Simulation summary

compound; symmetry; functional; cell volume per atom [Å^3/atom]
Zn2SSe; #160; DFT-PBEsol; 20.8